DFT results

According to MS1, SnS (tin monosulfide) [I4<sub>1</sub>md, No. 109] has a density of states N(E) averaged over approximately E<sub>F</sub> ± 0.2 eV of 0.148 states/eV per atom.